Simulation summary

* Ti2Rh3Cu, (10-10) film, about 7 Å thick ({211} on the underlying cubic axes): BEEF-vdW computed band gap 0.00 eV
* CaVB4 [P6/mmm], (11-20) surface, 6.1 Å film: r²SCAN computed band gap 0.00 eV
* monoclinic RbCl2F [Cm, #8]: GGA-PBEsol computed band gap 2.80 eV
* orthorhombic SrMgPtGa2 (100) surface [Imm2, #44], 8.7 Å film: r²SCAN computed band gap 0.00 eV
* trigonal NaRhS2 (11-20) surface [P-3m1, #164], 3.6 Å film: HSE computed band gap 0.00 eV
* MgCd2SSe2 [Cmc21], (010) surface, 10.9 Å film: SCAN computed band gap 2.12 eV
* rhombohedral Cs2K2HgSb2 [R-3m, #166]: HSE computed band gap 1.30 eV
* monoclinic MgZn3S2Se2 [Pm, #6]: HSE computed band gap 2.93 eV
* RhZn, thin film exposing the (110) face, about 10 Å thick, with Ni for the outermost Rh: GGA-PBEsol computed band gap 0.00 eV
* V4N3 [I4/mmm]: HISS computed band gap 0.00 eV
* Fe3SnGe, thin film exposing the (10-11) face, about 8 Å thick (on the ordered crystal's own axes), with Os for the outermost Fe: GGA-PBEsol computed band gap 0.00 eV
* triclinic Ag2Pd4Al [P1, #1]: HSE computed band gap 0.00 eV
* monoclinic TaSeS [Pm, #6]: vdW-DF-cx computed band gap 0.00 eV [experimental value: TaSeS (1T, P-3m1): band gap 0 eV (a metal, no gap)]
* ZrNbMo2Cr4C4 [I4mm]: HSE computed band gap 0.00 eV
* trigonal Ir2Rh [P-3m1, #164]: HISS computed band gap 0.00 eV
* trigonal MgCd2Se3 (10-10) surface [P-3m1, #164], 10.3 Å film: HSE computed band gap 1.14 eV